Crystal & Space group & System & observed & Theory & Remark & Result \\
\hline
C40 chromium disilicide & - & pressure: 5 GPa & CrSi2 (P6222) at ambient pressure: smallest direct gap 0.67 eV (optical absorption) & LC-ωPBE & - & calculated lowest direct bandgap 6.165 eV \\
tetragonal Li$_2$Be$_2$PAs & P4mm & - & - & PET-OMat-S (machine-learned potential) & - & elastic stiffness c44 43.50 GPa; ν$_{VRH}$ 0.189; v$_L$ (polycrystal) 6.485 km s⁻¹; aggregate shear-wave velocity V$_S$ 4.017 km s⁻¹; θ$_D$^el 551.2 K \\
La2CuAl3 & Cm & - & - & rVV10 & doubtful: it includes the strain energy of another functional's geometry & formation energy per atom -0.41 eV/atom \\
Ta3Zr5 & P4/mmm & on the lattice of Ta3Nb5 & - & DFT (r2SCAN) & - & DOS within ~0.2 eV of E$_F$ 1.470 states/eV per atom \\
AgCuZnSiTe4 & I-4 & - & - & PET-OMAD-S (machine-learned potential) & - & shear modulus (VRH average) 19.75 GPa; isotropic Young's modulus in the Voigt–Reuss–Hill (VRH) scheme 52.56 GPa; elastic stiffness c11 68.78 GPa; elastic stiffness c12 42.59 GPa; elastic stiffness c13 43.39 GPa; elastic stiffness c33 69.22 GPa \\
In6NP2As3 & P3m1 & +2% biaxial strain in the (0001) plane & - & r2SCAN+D3(BJ)-ATM & - & calculated band gap 0.00 eV \\
CsKH2S2 & Pm & - & - & DFT (PBEsol) & - & highest Γ-point phonon frequency of the simulation cell 2564 1/cm; excess enthalpy over a mechanical mixture of R3m KHS and R3m CsHS 22.12 meV per atom \\
tetragonal TaVFe$_4$Ga$_2$ & I4/mmm & - & - & DFT (r2SCAN) & - & calculated band gap 0.00 eV \\
CsCl-type InLa & Pm$\bar{3}$m & - & - & r2SCAN-L & - & calculated band gap 0.00 eV \\
orthorhombic TaVAu$_6$ & Cmmm & - & - & DFT (PBEsol) & - & DOS within ~0.2 eV of E$_F$ 0.714 states/eV per atom; spin polarisation in the vicinity of the Fermi level 46.17 %; shear modulus (VRH average) 52.07 GPa; isotropic Young's modulus in the Voigt–Reuss–Hill (VRH) scheme 142.8 GPa; maximum local spin moment 2.167 μ_B; ν$_{VRH}$ 0.371 \\
TaNiGe & P63mc & - & - & DFT (PBEsol) & - & bulk modulus 188 GPa \\
rhombohedral SrRuHgH$_6$ & R3m & - & - & DFT (PBEsol) & - & lowest zone-center optical phonon frequency (negative if imaginary) 58.17 1/cm; one-third of the trace of the high-frequency dielectric tensor 6.375; long-wavelength index of refraction (isotropic average) 2.525; double refraction (n$_e$ − n$_o$) -0.558 \\
tetragonal SnAg$_2$BeTe$_4$ & I$\bar{4}$2m, No. 121 & [100], [001] shear strain component = +2.25% & - & DFT (r2SCAN) & - & mean nearest-neighbour distance 2.596 Å; shortest Ag nearest-neighbour distance 2.769 Å; distance from Ag to its farthest first-shell neighbor 2.773 Å \\
triclinic Ba$_2$Sr$_2$Ti$_2$Te$_7$Se & P1 & - & - & evGW0@r2SCAN & - & calculated band gap 2.54 eV \\
Cu2ZnGeSe3Te & Cm & - & - & HSEsol & doubtful & calculated lowest direct bandgap 0.709 eV \\
trigonal ScZr$_2$N$_3$ & P$\bar{3}$m1 & same cell size and shape as YZr$_2$N$_3$ & - & optB86b-vdW+U & - & calculated band gap 0.00 eV \\